Q: What does r²SCAN+SOC give for conduction electrons in orthorhombic silver indium sulfide?
A: The maximum S²σ/τ at 300 K is 1.5 ×10¹⁰ W/(m K² s), the maximum S²σ/τ at 600 K is 4.0 ×10¹⁰ W/(m K² s) and the maximum S²σ/τ at 900 K is 7.2 ×10¹⁰ W/(m K² s).